DFT results

- Al2 As1 B1 P2 [P3m1]: PET-MAD-S 1.6 (machine-learned potential) volume 18 Å³/atom
- Ga2 N5 Sc2 Y1 [I4/mmm]: GGA-PBEsol formation energy -1.1 eV/atom
- Se1 Te7 Zn8 [Pmm2], strained +1.2% in shear between [100] and [001]: BEEF-vdW onset of strong absorption (10 per μm) 2.411 eV, reflectance at 589 nm 30.61 %, refractive index at 589 nm 3.456, refractive index at 193 nm 1.457
- In1 Pd9 Sn2 [P4/mmm]: PET-OMat-S (machine-learned potential) lowest optical phonon at the zone centre (negative if imaginary) 60.96 cm⁻¹